When an interstitial H atom complexed with a S dopant on an As site in gallium monoarsenide (charge +1, spin 1/2, about C3v symmetry, nucleus: As with 4 Ga at 2.44 to 2.45 Å, 8.52 Å from the atom with the most spin, mean of 3 alike) is calculated with HSE06 (remark: this charge is never the stable one; the isotropic part lacks core polarization; in a test radical the isotropic part was over 25% off the all-electron value), the arsenic-75 hyperfine tensor eigenvalue with the smallest absolute value is 17.0 MHz, the intermediate-magnitude principal value of the ⁷⁵As hyperfine tensor is 17.6 MHz and the ⁷⁵As hyperfine principal component A_zz (largest in magnitude) is 30.9 MHz.